HSE06 ΔSCF on r²SCAN+rVV10 geometries predicts that a surface O atom (bonded to 2 H and Hf; donating an H bond to O; 1.2 Å below the adsorbate-free surface's top heavy atom) beside reacted GeCl4 (split into Cl3Ge (on O) and Cl (on Hf)) on amorphous HfO2 with 6.7 OH per nm² (coverage 0.84 per nm²) (remark: its lab check passed, but had no case like this; one small patch, and a learned potential made the glass; other products may be lower) has an O 1s core ionization energy (relative to the vacuum level of the surface with no adsorbate, calibrated using one experimental peak) of 538.12 eV and an O 1s chemical shift referenced to the substrate's own O 1s line of 3.77 eV.